ScInPbBr₆ (No. 149) by PET-OMat-S (machine-learned potential) → bulk modulus 13 GPa
ScNi2B2 (C2/c) by MACE-MPA-0 (machine-learned potential) → bulk modulus 159 GPa